Simulation summary

Task: estimate the r2SCAN meta-GGA result for a freestanding 3.04 nm thick membrane with (100) surface orientation, made of cubic metallic rhodium [Fm3̄m] (16 atomic layers thick, [011] transport direction, T = 300 K) (remark: not checked against measurements).
Answer: ballistic conductance per width 70.0 G₀/nm, ballistic conductance per cross-sectional area 1.78 ×10¹⁵ S/m², ratio to the bulk's ballistic conductance per area 0.771 and ratio to the bulk's conductivity (at the same constant relaxation time) 0.624

Task: estimate the harmonic transition-state theory on rev-vdW-DF2 result for *CH₃CC → *CH₂CC + *H over Mo(111) (remark: this method missed its lab check on barriers).
Answer: log10 of the forward rate constant in s⁻¹ (200 °C) 9.4, log10 of the forward rate constant in s⁻¹ (300 °C) 10.0, log10 of the forward rate constant in s⁻¹ (400 °C) 10.4 and log10 of the backward rate constant in s⁻¹ (300 °C, per site at unit coverages) 5.9

Task: estimate the r2SCAN meta-GGA result for RhAl(110)/α-quartz SiO₂(0001) CSL heterointerface (O-terminated SiO₂) with interstitial N (preferred site, area per solute 1.25 nm², surface cell ratio 10:6, relative rotation 0°, residual SiO₂ strain 0.9% / -1.1%) (remark: an idealized interface, with no sites tried inside the SiO2; the partner has distorted).
Answer: shortest N-Rh distance from the solute 1.78 Å, Bader charge of the N solute -0.72 e and Voronoi volume of the N solute 13.7 Å³

Task: estimate the rev-vdW-DF2//r2SCAN+rVV10 result for the reaction MoO2Cl2 → MoO2Cl* + Cl* on amorphous InGaZnO₄ film surface with an areal OH density of 6.9/nm² (lateral cell area: 1.16 nm²) (remark: not checked against measurements; one patch of a glass that a learned potential made; the slab has a lower form).
Answer: reaction energy (from the separated reactants to the adsorbed products) -1.93 eV

Task: estimate the optB88-vdW//r2SCAN+rVV10 result for Mo(CO)6 adsorbed on amorphous TiO₂ film surface with an areal OH density of 4.1/nm² (lateral cell area: 1.46 nm²) (remark: not checked against measurements; one patch of a glass that a learned potential made).
Answer: molecular adsorption energy (negative if bound) -0.84 eV

Q: What does transition-state theory on optB88-vdW//r2SCAN+rVV10 give for the reaction Mo(cht)(CO)3 → Mo(cht)(CO)2* + CO (Mo(cht)(CO)3 = tricarbonyl(cycloheptatriene)molybdenum) at a full inhibitor layer of acetylacetone (enol) (bound by Hacac + NH2* → C5H7O2* + NH3; 3.4 per nm²), less one molecule per cell, on amorphous Si₃N₄ with surface densities of 4.3 NH₂ and 4.3 NH per nm² (1.16 nm² surface unit cell, gas-phase pressure of 10 Pa) (remark: not checked against measurements; from a constrained structure, not a true saddle; its edge-sharing tetrahedra may be unusually reactive; one patch of a glass that a learned potential made; the slab has a lower form; with estimated vibrations)?
A: The log10 of the rate constant of the reaction from the adsorbed state in s⁻¹ (250 °C) is -16.8.

Task: estimate the transition-state theory on r2SCAN+rVV10 result for the reaction [C2H3O2]* + Mo(C6H6)2 → [C2H3O2]Mo(C6H6)* + C6H6 at a full inhibitor layer of acetic acid (bound by AcOH → C2H3O2* + ½ H2; 5.6 per nm²) on TiN(100) (clean surface) (1.78 nm² surface unit cell, gas-phase pressure of 10 Pa) (remark: not checked against measurements; with estimated vibrations).
Answer: Arrhenius activation energy of desorption of the gaseous product (250 °C) 0.52 eV, log10 of the prefactor of desorption of the gaseous product in s⁻¹ (250 °C) 15.9 and log10 of the rate constant of desorption of the gaseous product in s⁻¹ (250 °C) 10.8

Task: estimate the ωB97X-D3(BJ) result for gaseous PtO(OH)2 (name: dihydroxooxoplatinum).
Answer: shortest Pt-O distance (center to ligand) 1.714 Å, longest Pt-O distance (center to ligand) 1.862 Å, smallest O-Pt-O angle 117 degrees and largest O-Pt-O angle 126 degrees

Q: What does r2SCAN meta-GGA give for B on C's site in 4H-SiC [P63mc] (in its lowest form at each charge) (remark: not checked against measurements)?
A: The relaxation volume (charge +1, Fermi level at the valence band top) is 4.8 Å³, the relaxation volume (charge +1, Fermi level at the conduction band bottom) is 5.1 Å³, the slope of the formation energy with tensile biaxial strain in the (001) plane (charge +1, Fermi level at the valence band top) is -86 meV/% and the slope of the formation energy with tensile strain under uniaxial stress along [100] (charge +1, Fermi level at the valence band top) is -34 meV/%.

Task: estimate the r2SCAN meta-GGA result for As(O) in cubic yttrium(III) oxide [Ia3̄].
Answer: Bader charge of the As atom (defect charge +5) 1.60 e, Bader charge of the As atom (defect charge +3) 0.42 e, Bader charge of the As atom (defect charge +1) -0.72 e and Bader charge of the As atom (defect charge -1) -1.70 e

Task: estimate the harmonic transition-state theory on r2SCAN+rVV10//rev-vdW-DF2 result for cyclo[CCHCHCHCH]* → CHCHCHCHC* on Ru(0001) (remark: the same calculation in rev-vdW-DF2 missed its lab check on barriers).
Answer: log10 of the forward rate constant in s⁻¹ (200 °C) 6.8, log10 of the forward rate constant in s⁻¹ (300 °C) 7.9, log10 of the forward rate constant in s⁻¹ (400 °C) 8.6 and log10 of the backward rate constant in s⁻¹ (300 °C) -1.3

Task: estimate the optB88-vdW//rev-vdW-DF2 result for CH₂ adsorbate on Ni-terminated δ-Ni₂Si(100) (lattice axes b < a < c) (remark: the same calculation in rev-vdW-DF2 missed its lab check).
Answer: formation energy (against CH4(g) and H2(g)) 1.01 eV

Task: estimate the rev-vdW-DF2 result for an atom of hydrogen bound to the Si-terminated (112) face of tetragonal MoSi₂ already covered with 9.7 extra silicon atoms per square nanometer (simulation cell of 1.24 nm² in the surface plane) (remark: the surface itself rearranges; the layer has a lower arrangement that the search missed).
Answer: net Bader charge on the adsorbate -0.62 e, work function change on adsorption 0.03 eV and highest harmonic wavenumber of the adsorbate 2037 cm-1

Q: What does one-shot HSE06 on r2SCAN+rVV10 orbitals and geometries give for an unsupported (110) nanosheet comprising 8 cationic layers of c-HfO₂ (Fm-3m) (after adsorption of 2 H₂O per 36 Å² on each of the two surfaces) (remark: not checked against measurements; the film left that phase as it relaxed, and what it became depends on the search)?
A: The excess energy per surface area (mean of both faces, relative to the crystal and free H2O at 0 K) is -0.421 J/m² and the energy relative to the bulk monoclinic (P21/c) phase and free H2O at 0 K is 120.2 meV per cation.

Task: estimate the ωB97M-V/SMD//B3LYP-D4 result for the sixth intermediate in the aqueous cleavage of the Si-N bond of Si(NH2)3-NHSi(CH3)3 (a cluster model of SiCN) by H3PO4 (3 further explicit waters, etchant at 1 mol/L, associative path; at this point: adduct).
Answer: Si-N Wiberg bond order (bond to the leaving group) 0.70, intrinsic atomic orbital charge on the central Si 1.72 e and intrinsic atomic orbital charge on the leaving N -1.17 e

Q: What does CCSD(T)//ωB97X-D3(BJ) give for the dissociation of gaseous BH₂(NH₃) into BH₂ and NH₃ (remark: not checked against measurements)?
A: The bond dissociation energy at 0 K is 1.28 eV.

Task: estimate the r2SCAN+rVV10 result for SiBCN (amorphous, 8 at% H, model formula Si₂₈B₂₄N₅₄C₈H₁₀) (for a set of 5 structural models, each with 124 atoms) (remark: the glass is a bond-switching model).
Answer: density 2.39 g/cm³

Q: What does rev-vdW-DF2 give for CHC/NiSi(111), Ni/Si-terminated surface (simulation cell of 1.16 nm² in the surface plane) (remark: the surface itself rearranges)?
A: The work function (10.4 per nm²) is 3.40 eV and the mean Bader charge per adsorbate (10.4 per nm²) is -1.37 e.

Q: What does PBEsol + transition-state theory with r2SCAN vibrations give for a vacant Ru site on the Ru/Si-terminated (211) facet of RuSi (structure type CsCl) (unreconstructed) (remark: the same calculation in r2SCAN missed its lab check on pure metals' adatoms; a lower path may exist; this ideal face wouldn't be stable in equilibrium; an unusually large prefactor, for which the harmonic approximation is untested)?
A: The log10 of the defect's own diffusion coefficient in cm²/s at 300 °C (across [01-1]) is -28.8.

Task: estimate the transition-state theory on r2SCAN+rVV10 result for bis(cyclopentadienyl)cobalt adsorbed on a full inhibitor layer of acetic acid (bound by AcOH + OH* → C2H3O2* + H2O; 0.7 per nm²) on methylated amorphous SiO2 (a model of SiOCH), with 2.8 Si-CH3 and 1.4 OH per nm² (1.45 nm² cell) (remark: not checked against measurements; one patch of a glass that a learned potential made; the slab may have a lower form; with estimated vibrations).
Answer: Arrhenius activation energy of molecular desorption (250 °C) 0.48 eV, log10 of the prefactor of molecular desorption in s⁻¹ (250 °C) 16.2, log10 of the rate constant of molecular desorption in s⁻¹ (150 °C) 10.5, log10 of the rate constant of molecular desorption in s⁻¹ (250 °C) 11.6 and log10 of the rate constant of molecular desorption in s⁻¹ (350 °C) 12.3

Task: estimate the rev-vdW-DF2 on r2SCAN+rVV10 geometries result for the reaction Ta-O + H2O → Ta-OH + H-O of one molecule with one Ta-O bond in Ta₂O₅ in non-crystalline form (one site chosen for a low-lying TS, d(Ta–O) = 1.85 Å, ∠Ta–O–Ta = 134°, 5 O on the attacked Ta, 2 Ta on the leaving O) (remark: not checked against measurements; a learned potential made the glass; other bonds change too; the search is unsure in glasses with a metal).
Answer: energy of the molecule beside the bond before it reacts (relative to the free gas and the empty glass) -0.89 eV

Task: estimate the r2SCAN+rVV10 result for SiH(NMe2)3 adsorbed on Si0.5Ge0.5(100)-(2×1), with one H on each dimer atom (adsorbed without dissociation, 0.82/nm²) (remark: one random arrangement of the alloy).
Answer: net Bader charge on the adsorbate -0.02 e and vacuum level shift on adsorption 0.01 eV

Q: What does ωB97M-V//ωB97X-D3(BJ) give for the gas-phase dissociative ionization e⁻ + Ni(CO)(PMe3) → Ni(CO)⁺ + PMe3 + 2 e⁻ (remark: not checked against measurements; far from the other functionals; the double hybrid and the other functionals disagree)?
A: The thermochemical threshold energy at 0 K is 8.92 eV.

Task: estimate the r2SCAN + Boltzmann transport with electron-phonon scattering result for rock-salt tin antimonide [Fm3̄m] (remark: this method missed its lab check; without dispersion, so weakly bound layers or chains may lie too far apart; the phonons aren't converged).
Answer: phonon-limited resistivity at 295 K 10.6 μΩ cm and electron mean free path at 295 K, as ρλ over the phonon-limited resistivity 9.33 nm